Calculated properties

crystal	system	functional	remark	result
reaction TaCp(CO)3* → Ta(CO)3* + (Cp)* on Al-terminated Al3Ta(110)	-	harmonic transition-state theory on rev-vdW-DF2	this method missed its lab check on barriers; the path may rise further; only an estimate, as no saddle converged	log10 of the rate constant of the forward reaction in s⁻¹ at 200 °C -3.0; log10 of the rate constant of the forward reaction in s⁻¹ at 300 °C -0.1; log10 of the rate constant of the forward reaction in s⁻¹ at 400 °C 1.9; log10 of the reverse reaction rate per site in s⁻¹ at unit coverages and 300 °C -0.5
*Mo(NH3)F6 → *Mo(NH2)(HF)F5 on β-Mo2N(001) (Mo/N termination)	-	harmonic transition-state theory on rev-vdW-DF2	this method missed its lab check on barriers; the program warned about an electronic state; only an estimate, as no saddle converged	log10 of the rate constant of the forward reaction in s⁻¹ at 200 °C -3.5; log10 of the rate constant of the forward reaction in s⁻¹ at 300 °C -0.5; log10 of the rate constant of the forward reaction in s⁻¹ at 400 °C 1.6; 300 °C reverse rate constant, log10(k/s⁻¹) 6.3
Zn(C2H5) + H → Zn + C2H6 (all species adsorbed on Rh(111))	-	harmonic transition-state theory on r2SCAN+rVV10//rev-vdW-DF2	the same calculation in rev-vdW-DF2 missed its lab check on barriers; a lower path, on which other bonds change too, may exist; the slab's lower magnetic state isn't used	log10(kf/s⁻¹) at 200 °C, per site at unit coverages 0.2; log10(kf/s⁻¹) at 300 °C, per site at unit coverages 2.4; log10(kf/s⁻¹) at 400 °C, per site at unit coverages 3.9; log10 of the reverse reaction rate per site in s⁻¹ at unit coverages and 300 °C 2.0
Langmuir-Hinshelwood step O* + C5H5* → OH* + cyclo[CCHCHCHCH]* on the (10-11) facet of Ru	-	harmonic transition-state theory on RPBE//rev-vdW-DF2	-	log10(kf/s⁻¹) at 200 °C, per site at unit coverages -1.3; log10(kf/s⁻¹) at 300 °C, per site at unit coverages 1.3; log10(kf/s⁻¹) at 400 °C, per site at unit coverages 3.1; log10 of the reverse reaction rate per site in s⁻¹ at unit coverages and 300 °C 6.5
Ni(CO)(ads) → Ni(ads) + CO(ads) on NiSi(111) with mixed Ni/Si termination	-	harmonic transition-state theory on r2SCAN+rVV10//rev-vdW-DF2	the same calculation in rev-vdW-DF2 missed its lab check on barriers	log10 of the rate constant of the forward reaction in s⁻¹ at 200 °C -2.9; log10 of the rate constant of the forward reaction in s⁻¹ at 300 °C -0.2; log10 of the rate constant of the forward reaction in s⁻¹ at 400 °C 1.7; log10 of the reverse reaction rate per site in s⁻¹ at unit coverages and 300 °C 8.7
dissociation of adsorbed SiIOCH3 into adsorbed CH3O and SiI on the Si-terminated TaSi2(10-12) surface	-	harmonic transition-state theory on rev-vdW-DF2	this method missed its lab check on barriers; a pose with a barely broken bond is lower	log10 of the rate constant of the forward reaction in s⁻¹ at 200 °C 12.6; log10 of the rate constant of the forward reaction in s⁻¹ at 300 °C 12.6; log10 of the rate constant of the forward reaction in s⁻¹ at 400 °C 12.7
surface reaction between N(CH3)2* and CH3OH* giving HN(CH3)2* and CH3O* on molybdenum (111)	-	harmonic transition-state theory on RPBE//rev-vdW-DF2	-	log10(kf/s⁻¹) at 200 °C, per site at unit coverages 11.6; log10(kf/s⁻¹) at 300 °C, per site at unit coverages 11.8; log10(kf/s⁻¹) at 400 °C, per site at unit coverages 11.9; log10 of the reverse reaction rate per site in s⁻¹ at unit coverages and 300 °C 6.3
reaction Al(acac)(CH3)* → Al(acac)* + CH3* on Co(0001)	acac: acetylacetonate	harmonic transition-state theory on optB88-vdW//rev-vdW-DF2	the same calculation in rev-vdW-DF2 missed its lab check on barriers	log10 of the rate constant of the forward reaction in s⁻¹ at 200 °C 1.9; log10 of the rate constant of the forward reaction in s⁻¹ at 300 °C 3.8; log10 of the rate constant of the forward reaction in s⁻¹ at 400 °C 5.0; log10 of the reverse reaction rate per site in s⁻¹ at unit coverages and 300 °C 3.1